Computed values

ZrGa8 (I4/mmm)
functional: PET-OMAD-S (machine-learned potential)
E_f: -0.13 eV/atom

silica (Ima2), -0.8% (001) biaxial strain
functional: GGA-PBEsol
effective mass of electrons: 0.61 m_0
lab value: SiO2 (amorphous): electron mass = 0.5 m_e (film, tunnelling effective mass, thermally grown thin oxide, Fowler-Nordheim tunnelling)